DFT results

compound	system	functional	remark	core-level P 2p binding-energy shift (relative to the perfect crystal) [eV]	initial-state part of the P 2p shift (relative to the perfect crystal) [eV]	final-state (screening) part of the P 2p shift (relative to the perfect crystal) [eV]
3C-GaP	Hg<sub>Ga</sub> center, charge -1, atom: P with 3 Ga at 2.32 Å and 1 Hg at 2.49 Å, 2.5 Å from the defect	r2SCAN ΔSCF	such values missed their lab check, which had only other elements; one k-point can split like atoms by about 0.3 eV	-0.62	-0.58	-0.04